Sc2FeRh5B2 [P4/mbm]
functional: PBE
magnetic moment: 0.42 Bohr magnetons per atom
experimental value: saturation moment per atom = 0.33 μB (ordered Ti3Co5B2 type, maximum measured value)

LiPd2Cd [Fm-3m]
functional: r2SCAN
cell volume per atom: 15.4 Å³ per atom

SrAlBO₄ [I4̄]
functional: r2SCAN
magnetic moment: 0.00 Bohr magnetons per atom

Li₄LaBr₅ [R3m]
functional: HSEsol
E_f: -1.65 eV per atom